Simulation summary

[HSE06 on r²SCAN geometries] a-In–Ga–Zn–O with cation ratio In:Ga:Zn = 1:2:1, Zn atom (neighbours O at 2.06, 2.10, 2.12 and 2.41 Å; H at 1.55 Å; nearest metal In at 2.88 Å; 1.55 Å from the defect) at interstitial H (charge -1; as H on metal; nearest metals Zn at 1.5 Å, Ga at 2.1 Å, In at 3.3 Å, Zn at 3.4 Å and Ga at 3.5 Å) (remark: such values missed their lab check; a learned potential made the glass; usually not the lowest form at this charge; includes a lasting rearrangement of the glass): quadrupole coupling C_Q of ⁶⁷Zn = -32.0 MHz, field-gradient asymmetry η = 0.32
[HSE06 ΔSCF on r²SCAN+rVV10 geometries] hydrogen-passivated Si(100)-2×1 surface with a single H on every dimer atom, Cl atom (in Cl3Zr; bonded to Zr; one of 3 alike) of the adsorbed product of the step Si-H* + ZrCl4 → Si-ZrCl3* + HCl, at a coverage of 0.85/nm² (remark: its lab check passed, but had no case like this; the product may have lower forms): core-level Cl 2p3/2 binding energy (from the vacuum level of the adsorbate-free surface, calibrated to one measured line) = 204.22 eV
[LAK on r²SCAN geometries] reduced-density amorphous InGaZnO4 (ρ = 4.75 g cm⁻³), O atom (bonded to 1 In, 1 Ga and 1 Zn; 2.63 Å from the defect) at an O vacancy holding two H (charge +2; as one H on metal and a hydroxyl; the missing O was bonded to 2 In and 1 Ga; nearest metals Ga at 1.7 Å, In at 2.0 Å, In at 2.3 Å, In at 3.6 Å and Zn at 4.6 Å) (remark: such values missed their lab check; a learned potential made the glass): quadrupole coupling C_Q of ¹⁷O = -3.44 MHz
[transition-state theory on PBE0-D3(BJ)] gas-phase reaction SiH3(NiPr2) → SiH3(NHiPr) + propene (remark: not checked against measurements): log10 of the high-pressure rate constant in s⁻¹ (200 °C) = -17.8, log10 of the high-pressure rate constant in s⁻¹ (300 °C) = -12.3, log10 of the high-pressure rate constant in s⁻¹ (400 °C) = -8.5
[HSE06-D3(BJ)//r²SCAN+rVV10] α-cristobalite SiO2(101) with 4.9 single silanols per nm², reaction O-H* + SiMe3(OEt) → O-SiMe2(OEt)* + CH4 (first ligand exchange), 1.63 nm² cell (remark: r2SCAN+rVV10 missed its lab check on barriers): activation barrier (from the adsorbed state) = 2.07 eV, transition-state energy (relative to the separated reactants) = 1.14 eV, reverse barrier (from the adsorbed products) = 3.30 eV, overall barrier (largest rise from any state to a later one, desorption included) = 2.07 eV
[r²SCAN+rVV10] CF3COOH adsorbed on Ru(0001), with a quarter layer of O in hcp hollows (2×2), coverage 0.99 per nm², intact (remark: not checked against measurements): adsorption energy (negative if bound) = -1.31 eV
[ωB97M-V//r²SCAN+rVV10] amorphous HfO2 with 6.7 OH/nm², reaction O-[C4H12NSi]* + Hf(OtBu)4 → O-Hf(OtBu)3* + [C4H12NSi]OtBu (Hf(OtBu)4 = tetrakis(tert-butoxo)hafnium) at a full inhibitor layer of bis(dimethylamino)dimethylsilane (bound by SiMe2(NMe2)2 + H* → SiC4H12N* + C2H7N; 1.7 per nm²), less one molecule per cell,, supercell area of 1.19 nm² (remark: not checked against measurements; crowded by its periodic images; from a constrained structure, not a true saddle; one patch of a glass that a learned potential made): activation barrier (from the adsorbed state) = 1.35 eV
[LAK with a full core hole on r²SCAN geometries] a-In-Ga-O (cation ratio In:Ga = 3:1), O atom (neighbours In at 2.14 Å (which has 6 O), In at 2.19 Å (6 O), In at 2.19 Å (6 O), In at 2.35 Å (6 O)), pristine, quenched model 4, 1 eV broadening, energies calibrated against the measured ZnO peak (remark: not checked against measurements; a learned potential made the glass): peak cross-section of the O K-edge absorption (1st of 3 peaks) = 1.03 Mb, peak cross-section of the O K-edge absorption (2nd of 3 peaks) = 0.73 Mb, peak cross-section of the O K-edge absorption (3rd of 3 peaks) = 0.85 Mb
[RPBE on r²SCAN+rVV10 geometries] short-circuited TaN(111)/Pca2_1-ZrO2(001)/TaN(111) heterostructure with each electrode terminated by its Ta plane, NaCl-type TaN strained onto a film of 8 cation planes, sharp-interface monodomain model, polarization relative to the cubic CaF₂-type structure (remark: the same calculation in HSE06 missed its lab check; an electrode reconstructed): electron barrier (interface that the polarization points away from) = 0.76 eV, electron barrier (interface that the polarization points toward) = 1.30 eV, hole barrier (interface that the polarization points away from) = 3.20 eV, hole barrier (interface that the polarization points toward) = 2.66 eV
[RPBE on r²SCAN+rVV10 geometries] a shorted capacitor of tetragonal (P4mm) BaTiO3 (001) between RuO2-ended SrRuO3(001) electrodes, 17 cation planes thick, ending in BaO, at -1% biaxial strain, cubic perovskite SrRuO3 strained to fit the film, abrupt single-domain model (remark: not checked against measurements; sensitive to spin; a band edge is near the Fermi level in r2SCAN+rVV10, so carriers may spill into the film): out-of-plane electric field in the film (negative if it opposes the polarization) = -2.8 MV/cm
[LDA] m-phase ZrO2 (P21/c), Sc dopant at 6.25% of cation sites, O vacancies at 1.56% (charge-compensating) and 1.56% (uncompensated) of O sites, unstressed, disorder represented by a single Zr30Sc2O62 quasirandom cell (remark: not checked against measurements): mean static permittivity (at fixed strain) = 19.2, mean optical permittivity = 5.46, lowest principal static permittivity (at fixed strain) = 16.1, middle principal static permittivity (at fixed strain) = 20.0, highest principal static permittivity (at fixed strain) = 21.6
[r²SCAN+rVV10] HfCl4 adsorbed on β-Si3N4(0001) with 6.0 NH2 and 6.0 NH per nm², coverage 0.67 per nm², intact: shortest bond from adsorbate Hf to surface N = 2.34 Å, shortest hydrogen bond (N-H···Cl, from the surface's H to the acceptor) = 2.56 Å, largest change in Hf-Cl bond length on adsorption = 0.057 Å
[r²SCAN ΔSCF on r²SCAN+rVV10 geometries] hydroxylated h-La2O3(0001) with 10.0 OH nm⁻², C atom (in C2H5S; bonded to 3 H and C) of the adsorbed product of the step OH* + EtSH → SEt* + H2O, at a coverage of 0.83/nm² (remark: its lab check passed, but had no case like this; one of several forms of this termination; the surface is metastable, as it has a lower form; the product may have lower forms; a little less sure, as it converged slowly): core-level C 1s binding energy (from the vacuum level of the adsorbate-free surface, calibrated to one measured line) = 289.25 eV
[ωB97M-V//ωB97X-D3(BJ)] gas-phase dissociation GaBr3(py)⁺ → GaBr2(py) + Br⁺, py: pyridine (remark: not checked against measurements): dissociation energy at 0 K = 6.47 eV
[LAK on r²SCAN geometries] crystalline InGaZnO4 (R3m) at a substitutional Ge doping level of 3.1×10²¹/cm³ (In-site fraction 25%), gallium and zinc occupying different crystal layers, neutral dopant superlattice, r2SCAN cell parameters of the undoped host, SOC excluded (remark: the same calculation in HSE06 missed its lab check): computed change in the band gap on doping (between the host-like band edges) = -0.369 eV
[r²SCAN+rVV10] 3-layer stack of MoSi2N4 in AbBcBbA BaAcAaB AbBcBbA stacking, stacking listed bottom to top, anions in uppercase (remark: not checked against measurements): share of the conduction band minimum on layer 2 from the bottom = 33 %, share of the conduction band minimum on layer 3 from the bottom = 33 %
[DD-r²SCAN] argutite (GeO2), substitutional Mn on the Ge site, lowest-energy configuration for each charge state (remark: not checked against measurements): relaxation volume (charge -1, Fermi level at the valence band top) = 5.7 Å³, relaxation volume (charge -1, Fermi level at the conduction band bottom) = -2.7 Å³
[transition-state theory on r²SCAN+rVV10] clean (110) surface of tungsten, bis(cyclopentadienyl)dimethylhafnium adsorbed on a full inhibitor layer of butanethiol (bound by BuSH → C4H9* + S* + ½ H2; 2.7 per nm²), less one molecule per cell,, supercell area of 1.48 nm² (remark: not checked against measurements; with estimated vibrations): Arrhenius activation energy of molecular desorption (250 °C) = 1.40 eV, log10 of the prefactor of molecular desorption in s⁻¹ (250 °C) = 20.9, log10 of the rate constant of molecular desorption in s⁻¹ (150 °C) = 4.2, log10 of the rate constant of molecular desorption in s⁻¹ (250 °C) = 7.4, log10 of the rate constant of molecular desorption in s⁻¹ (350 °C) = 9.5
[LAK on r²SCAN geometries] a-In–Ga–Zn–O with cation ratio In:Ga:Zn = 3:1:2, O atom (bonded to 1 Ga and 2 Zn; 3.90 Å from the defect) at interstitial H (charge -1; as a hydroxyl; nearest metals Zn at 2.2 Å, In at 2.4 Å, In at 2.6 Å, In at 2.7 Å and Ga at 3.0 Å) (remark: such values missed their lab check; a learned potential made the glass; metals trap two of the electrons, and in HSE06 such forms are almost never as stable as charge +1): quadrupole coupling C_Q of ¹⁷O = 3.73 MHz
[r²SCAN ΔSCF on r²SCAN+rVV10 geometries] clean RuAl(110) surface, surface Ru atom (bonded to 6 Al and 4 Ru, and to C of the adsorbate; 0.1 Å above the adsorbate-free surface's top heavy atom; one of 2 alike) beside reacted tricarbonyl(2,3-dimethylbutadiene)ruthenium (split into C8H10O2Ru (on Al and Ru) and CO (on Ru)), at a coverage of 1.00/nm² (remark: its lab check passed, but had no case like this; other products may be lower): core-level Ru 3d5/2 binding-energy shift (relative to the substrate's own line) = 0.03 eV, initial-state part of the Ru 3d5/2 shift (relative to the substrate's own line) = 0.04 eV, final-state (screening) part of the Ru 3d5/2 shift (relative to the substrate's own line) = -0.01 eV
[transition-state theory on HSE06-D3(BJ)//r²SCAN+rVV10] amorphous Al2O3 with 7.2 OH/nm², reaction [C4H10N]* + MoO2Cl2 → Cl* + [C4H10N]MoO2Cl at a full inhibitor layer of butylamine (bound by BuNH2 + OH* → C4H10N* + H2O; 3.6 per nm²), A = 1.11 nm², P = 10 Pa (remark: not checked against measurements; from a constrained structure, not a true saddle; one patch of a glass that a learned potential made; the slab has a lower form; with estimated vibrations): log10 of the rate constant of the reaction from the adsorbed state in s⁻¹ (400 °C) = 1.2
[PBEsol on r²SCAN+rVV10 geometries] rutile cell of 8 TiO2 formula units in which silicon replaces 1 of the titanium atoms, C2/m film in (001) orientation, epitaxial strain η = -2%, ideal rutile axes labeled so that a ≤ b (remark: not checked against measurements): mean Born effective charge of O along a = -2.99 e, mean Born effective charge of O along b = -2.99 e, mean Born effective charge of O along c = -3.47 e
[optB88-vdW//rev-vdW-DF2] the reaction Al(CH3)2* → Al(CH3)* + CH3* on Rh(111) (remark: the same calculation in rev-vdW-DF2 missed its lab check; no saddle was found on the path): energy of the proposed path's top above the adsorbed reactant = 0.01 eV
[a mean-field microkinetic model on r²SCAN+rVV10//rev-vdW-DF2 (worse than guessing on published processes)] thermal ALD of NiSi on Ni/Si-terminated NiSi(111) using NiCl2(tmeda) followed by SiH4, doses: 10 Pa for 2 s then 100 Pa for 10 s, with 5 s purges, tmeda: tetramethylethylenediamine (remark: this model missed its lab check; growth from the precursor alone may be false; the model has no sink for the precursor's carbon, so any that stays limits growth; some by-products' volatility is assumed; the precursor may be bound too weakly, as this method favours another spin; self-limited growth, off the film's composition): net Ni growth per cycle (200 °C) = 0.30 atoms/nm², net Si growth per cycle (200 °C) = 0.16 atoms/nm²